Crystal; Symmetry; Theory; Density [g/cm³]; Mean distance to the nearest neighbour [Å]; Lattice constant a [Å]; Lattice constant c [Å]; Shortest distance from Ru to another atom [Å]
rhombohedral RuCo; R-3m, #166; PBEsol; 11.12; 2.549; 2.583; 12.41; 2.549